Computed values

Mg4SSe4Sn (R3m); HSE06; mean electron effective mass 0.28 m_e
CdHgSe3Zn (P3m1); TASK; mean electron effective mass 0.10 m_e
Al6AsP5 (P-4m2); PBEsol; mean electron effective mass 0.31 m_e
Br4InKRb2 (P2/m); r²SCAN+rVV10+SOC; mean electron effective mass 0.58 m_e
BaO3Sr3 (R3m); r²SCAN; mean electron effective mass 0.38 m_e
AlInO6SnSr (R3); HLE17; mean electron effective mass 0.44 m_e
HI2Rb (I4/mcm); LDA; mean electron effective mass 0.29 m_e
Ag2GeMgS4 (I-4); r²SCAN; mean electron effective mass 0.22 m_e